Calculated properties

| Crystal | Symmetry | System | Functional | Remark | Result |
|---|---|---|---|---|---|
| rubidium cadmium bromide (Rb4CdBr6) | R-3c | - | HISS+SOC | - | theoretical largest energy gap near the Fermi level 4.927 eV; theoretical energy of the lowest unoccupied state relative to the highest occupied state 4.927 eV |
| In7GaAs4Sb4 | Pm | Se substitutional on As (site 4 of 4), 1 out of 8 | OFR2 | - | theoretical energy of the lowest unoccupied state relative to the highest occupied state 0.000 eV |
| Ca3SiO | Imma | In substituting for Ca (11-fold site), 1 in 18 | HSE06 | doubtful: it includes the strain energy of another functional's geometry | energy of substitution 2.20 eV |
| Y2ZnIn | Fm-3m | (110) surface, 12.8 Å film | LDA | doubtful | electronic density of states near the Fermi level (within about 0.2 eV) 1.034 states/eV per atom |